Simulation summary

4H-SiC, H substituting for C, 4H polytype, quasi-cubic (k) C site, charge +1, H relaxed off the site, no free-carrier scattering, 1e20 defects/cm³
functional: r2SCAN + T-matrix and Boltzmann transport
remark: this method missed its lab check on dopants that give free carriers; the defect's scattering is probably a little low
mean defect scattering rate of 2 THz phonons: 5.9 ns⁻¹
mean defect scattering rate of 3 THz phonons: 96 ns⁻¹
mean defect scattering rate of 4 THz phonons: 320 ns⁻¹
mean defect scattering rate of 6 THz phonons: 100 ns⁻¹
mean defect scattering rate of 8 THz phonons: 160 ns⁻¹
mean defect scattering rate of 12 THz phonons: 120 ns⁻¹

α-Ga2O3, N substituting for O, charge -1, no free-carrier scattering, 1e20 defects/cm³
functional: PBEsol (partly with r2SCAN force constants) + T-matrix and Boltzmann transport
remark: the same calculation in r2SCAN missed its lab check on dopants that give free carriers; the defect's scattering is probably a little low
mean defect scattering rate of 1.5 THz phonons: 0.11 ns⁻¹
mean defect scattering rate of 2 THz phonons: 0.47 ns⁻¹
mean defect scattering rate of 3 THz phonons: 6.3 ns⁻¹
mean defect scattering rate of 4 THz phonons: 29 ns⁻¹
mean defect scattering rate of 6 THz phonons: 18 ns⁻¹
mean defect scattering rate of 8 THz phonons: 56 ns⁻¹

α-Al2O3, Si substituting for Al, charge +1, no free-carrier scattering, 1e20 defects/cm³
functional: HSE06 (partly with r2SCAN force constants) + T-matrix and Boltzmann transport
remark: the same calculation in r2SCAN missed its lab check on dopants that give free carriers; the defect's scattering is probably a little low
mean defect scattering rate of 2 THz phonons: 0.020 ns⁻¹
mean defect scattering rate of 3 THz phonons: 0.14 ns⁻¹
mean defect scattering rate of 4 THz phonons: 0.65 ns⁻¹
mean defect scattering rate of 6 THz phonons: 9.6 ns⁻¹
mean defect scattering rate of 8 THz phonons: 35 ns⁻¹
mean defect scattering rate of 12 THz phonons: 57 ns⁻¹